Computed values

orthorhombic AlGeAsO₆ (space group Pmn2₁) by r2SCAN+rVV10 → m*_DOS,e 0.35 m₀, valence-band DOS effective mass 1.44 m₀, closest approach in energy of the next band to the lowest conduction band in the vicinity of the CBM 0.64 eV, minimum directional electron effective mass 0.28 m₀, effective electron mass mn* in the direction of largest mass 0.41 m₀, absolute CBM offset between spin channels 0.00 eV
tetragonal LiMgBN₂ (space group I-4m2) by r²SCAN → V/N 13 Å^3/atom
ε-MoO₃ by r2SCAN+rVV10 → ρ 4.84 g cm⁻³, energy above the lowest-energy combination of other phases 24 meV per atom, cohesive energy 5.71 eV per atom [experimental value: MoO3 (Pnma): density 4.7 g/cm³ (298 K); MoO3 (orthorhombic, Pnma): cohesive energy 2136 kJ/mol (atomization energy at 0 K)]
chalcopyrite CdSiAs₂ by HSE06+D3 → calculated bandgap 1.7 eV [experimental value: band gap 1.55 eV (chalcopyrite, 298 K, direct)]
NaAl3Si2F18 (space group P-3m1) by r²SCAN → calculated bandgap 7.9 eV
monoclinic TiV₂MoO₁₀ (space group P2₁) by HSE06 → calculated bandgap 3.1 eV
SrSnTe2 (space group P-3m1) by r²SCAN → V/N 35 Å^3/atom
hexagonal Tl₃TaO₄ (space group P6₃) by r²SCAN → formation energy -1.8 eV per atom